DFT results

compound & space group & method & formation energy [eV/atom] \\
\hline
InAgAuPt & No. 131 & WC & -0.2 \\
Zn$_{10}$PtPd & No. 12 & BEEF-vdW & -0.2 \\